Computed values

PBEsol run on Ti8Fe6IrRh (#139) finished: E_mix (ref. Ti4Fe3Rh and Ti4Fe3Ir, both P4/mmm) = -1.651 meV/atom, ν_VRH = 0.332, longitudinal sound velocity v_l (polycrystalline) = 6.245 km/s, polycrystalline transverse sound velocity = 3.130 km/s, θ_D from elastic constants = 445.0 K